With LAK on r2SCAN geometries, we obtain for an O atom (neighbours Ga at 1.82 Å (which has 3 O), Ga at 1.89 Å (4 O), Zn at 2.00 Å (3 O); 2.74 Å from the defect) with the most spin in its sphere at an O vacancy with one H 4.2 Å away (charge 0; as H on metal; the missing O was bonded to 2 In and 1 Ga; the metals nearest to the vacant site are Ga at 1.9 Å, Zn at 1.9 Å, Zn at 2.3 Å, In at 3.1 Å and Ga at 3.8 Å) in amorphous In-Ga-Zn-O (In:Ga:Zn = 1:3:2) (remark: not checked against measurements; a learned potential made the glass; this form is never the stable one in HSE06) an isotropic ¹⁷O hyperfine coupling of -72.0 MHz, a principal ¹⁷O hyperfine value (smallest in size) of -53.0 MHz, a principal ¹⁷O hyperfine value (middle in size) of -53.0 MHz and a principal ¹⁷O hyperfine value (largest in size) of -110 MHz. Calculations on an O atom (neighbours Ga at 1.86 Å (which has 4 O), Ga at 1.90 Å (4 O), Ga at 1.92 Å (2 O); 2.77 Å from the defect) at an O vacancy holding one H (charge 0; as H on metal; the missing O was bonded to 2 Ga and 1 Zn; nearest metals Zn at 1.7 Å, Ga at 2.1 Å, Ga at 2.5 Å, Ga at 3.0 Å and Ga at 3.2 Å) in amorphous Ga-Zn oxide (Ga:Zn = 2:1) with HSE06 on r2SCAN geometries (remark: not checked against measurements; a learned potential made the glass; it may ionize in a larger cell; this form is never the stable one in HSE06) yield an isotropic ¹⁷O hyperfine coupling of -63.2 MHz, a principal ¹⁷O hyperfine value (smallest in size) of -54.5 MHz, a principal ¹⁷O hyperfine value (middle in size) of -54.6 MHz and a principal ¹⁷O hyperfine value (largest in size) of -80.6 MHz. With LAK on r2SCAN geometries, we obtain for an O atom (neighbours Zn at 1.97 Å (which has 4 O), Zn at 2.04 Å (4 O), Zn at 2.04 Å (4 O), In at 2.26 Å (5 O); 2.97 Å from the defect) at an O vacancy with one H 2.4 Å away (charge 0; as H on metal; the missing O was bonded to 2 In and 1 Zn; the metals nearest to the vacant site are In at 1.8 Å, Zn at 1.8 Å, In at 2.4 Å, In at 3.1 Å and Zn at 3.7 Å) in amorphous indium zinc oxide with an atomic In:Zn ratio of 1:2 (remark: not checked against measurements; a learned potential made the glass; this form is never the stable one in HSE06) an isotropic ¹⁷O hyperfine coupling of -45.2 MHz, a principal ¹⁷O hyperfine value (smallest in size) of -31.4 MHz, a principal ¹⁷O hyperfine value (middle in size) of -31.9 MHz and a principal ¹⁷O hyperfine value (largest in size) of -72.2 MHz. With HSE06 on r2SCAN geometries, we obtain for an O atom (neighbours Ga at 1.80 Å (which has 4 O), Ga at 1.95 Å (5 O), Ga at 2.12 Å (4 O); 2.65 Å from the defect) at an O vacancy holding one H (charge 0; as H on metal; the missing O was bonded to 1 In and 2 Ga; nearest metals Ga at 1.8 Å, Ga at 2.2 Å, In at 2.2 Å, Ga at 2.9 Å and Ga at 3.3 Å) in amorphous indium gallium oxide with an atomic In:Ga ratio of 1:5 (remark: not checked against measurements; a learned potential made the glass; it may ionize in a larger cell; this form is never the stable one in HSE06) an isotropic ¹⁷O hyperfine coupling of -34.2 MHz, a principal ¹⁷O hyperfine value (smallest in size) of -26.7 MHz, a principal ¹⁷O hyperfine value (middle in size) of -26.9 MHz and a principal ¹⁷O hyperfine value (largest in size) of -48.9 MHz. Calculations on an O atom (neighbours Ga at 1.86 Å (which has 3 O), Ga at 1.87 Å (4 O), In at 2.18 Å (5 O); 2.92 Å from the defect) at an O vacancy with one H 2.3 Å away (charge 0; as H on metal; the missing O was bonded to 2 Ga and 1 Zn; the metals nearest to the vacant site are Ga at 1.6 Å, Zn at 2.6 Å, Ga at 2.9 Å, Zn at 3.4 Å and Ga at 3.4 Å) in amorphous In-Ga-Zn-O (In:Ga:Zn = 2:3:1) with HSE06 on r2SCAN geometries (remark: not checked against measurements; a learned potential made the glass; this form is never the stable one in HSE06) yield an isotropic ¹⁷O hyperfine coupling of -85.0 MHz, a principal ¹⁷O hyperfine value (smallest in size) of -74.0 MHz, a principal ¹⁷O hyperfine value (middle in size) of -75.0 MHz and a principal ¹⁷O hyperfine value (largest in size) of -107 MHz. With LAK on r2SCAN geometries, we obtain for an O atom (neighbours Zn at 1.91 Å (which has 4 O), Ga at 1.94 Å (4 O), Zn at 2.14 Å (5 O), In at 2.15 Å (6 O); 3.27 Å from the defect) at an O vacancy with two H 2.4 and 2.7 Å away (charge +1; as H2; the missing O was bonded to 1 In, 1 Ga and 1 Zn; the metals nearest to the vacant site are Ga at 2.0 Å, Zn at 2.0 Å, In at 2.9 Å, Ga at 3.1 Å and Ga at 3.2 Å) in amorphous In-Ga-Zn-O (In:Ga:Zn = 1:2:1) (remark: not checked against measurements; a learned potential made the glass; this form is never the stable one in HSE06) an isotropic ¹⁷O hyperfine coupling of -29.1 MHz, a principal ¹⁷O hyperfine value (smallest in size) of -21.0 MHz, a principal ¹⁷O hyperfine value (middle in size) of -21.1 MHz and a principal ¹⁷O hyperfine value (largest in size) of -45.1 MHz. With r2SCAN meta-GGA, we obtain for an O atom (neighbours Ga at 1.86 Å (which has 3 O), Zn at 1.93 Å (4 O), In at 2.07 Å (6 O); 3.41 Å from the defect) at an O vacancy holding one H (charge 0; as H on metal; the missing O was bonded to 1 In, 1 Ga and 1 Zn; nearest metals Ga at 1.9 Å, Zn at 1.9 Å, In at 2.5 Å, Ga at 2.6 Å and In at 2.9 Å) in am-InGaZnO4 (remark: not checked against measurements; a learned potential made the glass; it may ionize in a larger cell; this form is never the stable one in HSE06) an isotropic ¹⁷O hyperfine coupling of -29.6 MHz, a principal ¹⁷O hyperfine value (smallest in size) of -16.6 MHz, a principal ¹⁷O hyperfine value (middle in size) of -17.0 MHz and a principal ¹⁷O hyperfine value (largest in size) of -55.4 MHz. Calculations on an O atom (neighbours Zn at 1.97 Å (which has 4 O), In at 2.09 Å (5 O), In at 2.16 Å (4 O), In at 2.39 Å (6 O); 3.8 Å from the defect) at an O vacancy (charge +1; the missing O was bonded to 2 In, 1 Ga and 1 Zn; nearest metals Ga at 2.2 Å, Zn at 2.2 Å, In at 2.4 Å, In at 2.7 Å and In at 3.2 Å) in amorphous In-Ga-Zn oxide (In:Ga:Zn = 2:1:1) with HSE06 on r2SCAN geometries (remark: not checked against measurements; a learned potential made the glass; this form is never the stable one in HSE06) yield an isotropic ¹⁷O hyperfine coupling of -109 MHz, a principal ¹⁷O hyperfine value (smallest in size) of -86.0 MHz, a principal ¹⁷O hyperfine value (middle in size) of -87.0 MHz and a principal ¹⁷O hyperfine value (largest in size) of -154 MHz. With HSE06 on r2SCAN geometries, we obtain for an O atom (neighbours In at 2.15 Å (which has 5 O), In at 2.20 Å (4 O), In at 2.22 Å (6 O), In at 2.40 Å (6 O); 3.27 Å from the defect) at an O vacancy holding one H (charge 0; as H on metal; the missing O was bonded to 2 In and 1 Ga; nearest metals In at 2.0 Å, Ga at 2.2 Å, Ga at 2.9 Å, In at 3.3 Å and In at 3.6 Å) in amorphous indium gallium oxide with an atomic In:Ga ratio of 3:1 (remark: not checked against measurements; a learned potential made the glass; it may ionize in a larger cell; this form is never the stable one in HSE06) an isotropic ¹⁷O hyperfine coupling of -112 MHz, a principal ¹⁷O hyperfine value (smallest in size) of -102 MHz, a principal ¹⁷O hyperfine value (middle in size) of -103 MHz and a principal ¹⁷O hyperfine value (largest in size) of -131 MHz. With r2SCAN meta-GGA, we obtain for an O atom (neighbours Ga at 1.82 Å (which has 4 O), Zn at 1.90 Å (4 O), Zn at 1.92 Å (4 O); 2.69 Å from the defect) at an O vacancy holding two H (charge +1; as two H on metals; the missing O was bonded to 2 Ga and 1 Zn; nearest metals Ga at 1.8 Å, Ga at 2.2 Å, Zn at 2.3 Å, Ga at 2.9 Å and Ga at 3.2 Å) in amorphous gallium zinc oxide with an atomic Ga:Zn ratio of 5:1 (remark: a learned potential made the glass; the structure isn't a minimum in HSE06; this form is never the stable one in HSE06) an isotropic ¹⁷O hyperfine coupling of -20.2 MHz, a principal ¹⁷O hyperfine value (smallest in size) of -9.1 MHz, a principal ¹⁷O hyperfine value (middle in size) of -9.3 MHz and a principal ¹⁷O hyperfine value (largest in size) of -42.3 MHz. With r2SCAN meta-GGA, we obtain for an O atom (neighbours Ga at 1.82 Å (which has 4 O), Ga at 1.85 Å (3 O), Ga at 2.18 Å (5 O); 2.17 Å from the defect) at an O vacancy with one H 3.4 Å away (charge 0; as H on metal; the missing O was bonded to 3 Ga; the metals nearest to the vacant site are Ga at 2.2 Å, Ga at 2.4 Å, Ga at 2.6 Å, Ga at 3.1 Å and Ga at 3.3 Å) in am-Ga2O3 (remark: not checked against measurements; a learned potential made the glass; this form is never the stable one in HSE06) an isotropic ¹⁷O hyperfine coupling of -48.4 MHz, a principal ¹⁷O hyperfine value (smallest in size) of -37.3 MHz, a principal ¹⁷O hyperfine value (middle in size) of -38.3 MHz and a principal ¹⁷O hyperfine value (largest in size) of -69.5 MHz. With LAK on r2SCAN geometries, we obtain for an O atom (neighbours Ga at 1.85 Å (which has 4 O), Ga at 1.90 Å (3 O), Zn at 1.91 Å (3 O); 2.63 Å from the defect) at an O vacancy with one H 3.4 Å away (charge 0; as H on metal; the missing O was bonded to 1 Ga and 3 Zn; the metals nearest to the vacant site are Zn at 1.7 Å, Ga at 1.8 Å, Zn at 2.0 Å, In at 3.2 Å and Ga at 3.5 Å) in amorphous In-Ga-Zn oxide (In:Ga:Zn = 3:2:1) (remark: not checked against measurements; a learned potential made the glass; this form is never the stable one in HSE06) an isotropic ¹⁷O hyperfine coupling of -45.0 MHz, a principal ¹⁷O hyperfine value (smallest in size) of -33.7 MHz, a principal ¹⁷O hyperfine value (middle in size) of -33.8 MHz and a principal ¹⁷O hyperfine value (largest in size) of -67.6 MHz. Calculations on an O atom (neighbours Zn at 1.90 Å (which has 4 O), Zn at 1.96 Å (4 O), Zn at 1.96 Å (4 O); 5.65 Å from the defect) at an O vacancy holding one H (charge 0; as H on metal; the missing O was bonded to 2 Ga and 1 Zn; nearest metals Zn at 1.6 Å, Ga at 2.0 Å, Ga at 2.6 Å, Ga at 3.2 Å and Zn at 3.2 Å) in amorphous gallium zinc oxide with an atomic Ga:Zn ratio of 1:2 with r2SCAN meta-GGA (remark: not checked against measurements; a learned potential made the glass; it may ionize in a larger cell; this form is never the stable one in HSE06) yield an isotropic ¹⁷O hyperfine coupling of -48.6 MHz, a principal ¹⁷O hyperfine value (smallest in size) of -38.6 MHz, a principal ¹⁷O hyperfine value (middle in size) of -38.7 MHz and a principal ¹⁷O hyperfine value (largest in size) of -68.4 MHz. With LAK on r2SCAN geometries, we obtain for an O atom (neighbours In at 2.10 Å (which has 5 O), In at 2.10 Å (4 O), In at 2.26 Å (5 O), In at 2.34 Å (5 O); 2.89 Å from the defect) at an O vacancy holding one H (charge 0; as H on metal; the missing O was bonded to 4 In; nearest metals In at 2.4 Å, In at 2.5 Å, In at 2.5 Å, In at 2.5 Å and In at 2.6 Å) in amorphous In2O3 (remark: not checked against measurements; a learned potential made the glass; it may ionize in a larger cell; this form is never the stable one in HSE06) an isotropic ¹⁷O hyperfine coupling of -52.9 MHz, a principal ¹⁷O hyperfine value (smallest in size) of -44.1 MHz, a principal ¹⁷O hyperfine value (middle in size) of -44.4 MHz and a principal ¹⁷O hyperfine value (largest in size) of -70.2 MHz.